[DFT (LDA)] antifluorite Mg2Sn (Fm-3m), at 0.5 GPa: near-Fermi-level density of states (DOS, window half-width ≈ 0.2 eV) = 0.070 states/eV per atom
[WC+SOC] CuRh (P-3m1, no. 164): near-Fermi-level density of states (DOS, window half-width ≈ 0.2 eV) = 1.084 states/eV per atom, Fermi velocity averaged over the Fermi surface = 3.353 10⁵ m/s
[DFT-PBEsol] SrPd2As2 (I4/mmm, no. 139): near-Fermi-level density of states (DOS, window half-width ≈ 0.2 eV) = 0.380 states/eV per atom, arithmetic mean of the Voigt and Reuss shear moduli = 37.53 GPa, VRH-averaged elastic modulus E = 99.13 GPa, stiffness matrix element C11 = 155.7 GPa, stiffness matrix element C12 = 40.48 GPa, stiffness matrix element C13 = 74.51 GPa
[DFT-PBE] ZrTiNb2N4 (I-4m2, no. 119): near-Fermi-level density of states (DOS, window half-width ≈ 0.2 eV) = 0.468 states/eV per atom
[WC] AgCd (Pm-3m): near-Fermi-level density of states (DOS, window half-width ≈ 0.2 eV) = 0.250 states/eV per atom, Fermi velocity averaged over the Fermi surface = 14.59 10⁵ m/s
[DFT (LDA)] HfS (P-6m2, no. 187), at the lattice parameters of TiS: near-Fermi-level density of states (DOS, window half-width ≈ 0.2 eV) = 0.096 states/eV per atom
[DFT-PBE] L12 Ni3Ge, +0.8% uniaxial deformation along [111] (remark: doubtful): near-Fermi-level density of states (DOS, window half-width ≈ 0.2 eV) = 0.500 states/eV per atom
[DFT-PBE] B2 RuAl (Pm-3m), +2.4% biaxial strain in the (001) plane: near-Fermi-level density of states (DOS, window half-width ≈ 0.2 eV) = 0.801 states/eV per atom, Fermi velocity averaged over the Fermi surface = 5.463 10⁵ m/s, isotropically averaged Drude plasma energy = 7.697 eV, ħω_p,ab = 7.667 eV, intraband plasma frequency ωp (E ∥ c) = 7.757 eV, ρ0λ averaged over transport directions = 5.673 10⁻¹⁶ Ω m²
[revPBE] SnSi3 (P3m1, no. 156): near-Fermi-level density of states (DOS, window half-width ≈ 0.2 eV) = 0.076 states/eV per atom
[DFT-PBEsol] TiZr3N4 (I4/mmm, no. 139): near-Fermi-level density of states (DOS, window half-width ≈ 0.2 eV) = 0.367 states/eV per atom
[DFT-PBE] RhTe (P63/mmc, no. 194): near-Fermi-level density of states (DOS, window half-width ≈ 0.2 eV) = 0.670 states/eV per atom, Fermi velocity averaged over the Fermi surface = 4.960 10⁵ m/s
[optB88-vdW] AlB2-type ScB2: near-Fermi-level density of states (DOS, window half-width ≈ 0.2 eV) = 0.303 states/eV per atom, Fermi velocity averaged over the Fermi surface = 5.863 10⁵ m/s
[DFT-PBEsol] beta-MgAg, at the lattice parameters of MgHg: near-Fermi-level density of states (DOS, window half-width ≈ 0.2 eV) = 0.302 states/eV per atom, Fermi velocity averaged over the Fermi surface = 12.40 10⁵ m/s
[DFT-r2SCAN] PdIn (Pm-3m): near-Fermi-level density of states (DOS, window half-width ≈ 0.2 eV) = 0.300 states/eV per atom, Fermi velocity averaged over the Fermi surface = 12.02 10⁵ m/s
[DFT (LDA)] BiIn2 (Fm-3m): near-Fermi-level density of states (DOS, window half-width ≈ 0.2 eV) = 0.662 states/eV per atom, Fermi velocity averaged over the Fermi surface = 5.871 10⁵ m/s
[DFT-PBE] NbN (P63mc, no. 186): near-Fermi-level density of states (DOS, window half-width ≈ 0.2 eV) = 0.290 states/eV per atom, Fermi velocity averaged over the Fermi surface = 3.129 10⁵ m/s
[DFT (LDA)] GaAu (P4/nmm): near-Fermi-level density of states (DOS, window half-width ≈ 0.2 eV) = 0.289 states/eV per atom
[DFT (LDA)] LaCu2 (P6/mmm, no. 191), pressurized to 7.5 GPa: near-Fermi-level density of states (DOS, window half-width ≈ 0.2 eV) = 0.611 states/eV per atom, Fermi velocity averaged over the Fermi surface = 5.275 10⁵ m/s
[DFT-PBE] Ta2NbCN2 (P3m1, no. 156): near-Fermi-level density of states (DOS, window half-width ≈ 0.2 eV) = 0.399 states/eV per atom
[DFT-PBEsol] InTe-II: near-Fermi-level density of states (DOS, window half-width ≈ 0.2 eV) = 0.452 states/eV per atom, Fermi velocity averaged over the Fermi surface = 10.26 10⁵ m/s, isotropically averaged Drude plasma energy = 6.888 eV, ρ0λ averaged over transport directions = 11.61 10⁻¹⁶ Ω m²
[RPBE] SrSi2 (P6/mmm, no. 191), at the lattice parameters of SrGa2: near-Fermi-level density of states (DOS, window half-width ≈ 0.2 eV) = 0.600 states/eV per atom, Fermi velocity averaged over the Fermi surface = 6.314 10⁵ m/s
[vdW-DF-cx] L12 PdCu3: near-Fermi-level density of states (DOS, window half-width ≈ 0.2 eV) = 0.358 states/eV per atom
[DFT-PBEsol] L10 AuCu, pressurized to 12 GPa: near-Fermi-level density of states (DOS, window half-width ≈ 0.2 eV) = 0.298 states/eV per atom, Fermi velocity averaged over the Fermi surface = 10.59 10⁵ m/s, arithmetic mean of the Voigt and Reuss shear moduli = 48.69 GPa, VRH-averaged elastic modulus E = 136.6 GPa, stiffness matrix element C11 = 282.8 GPa, stiffness matrix element C12 = 202.0 GPa; vs experimental value: AuCu (fcc, Fm-3m) at ambient pressure: Young's modulus = 102.97 GPa (polycrystal)
[DFT-PBE] TiTaN (P3m1), on the lattice of TiWN: near-Fermi-level density of states (DOS, window half-width ≈ 0.2 eV) = 0.256 states/eV per atom, Fermi velocity averaged over the Fermi surface = 4.025 10⁵ m/s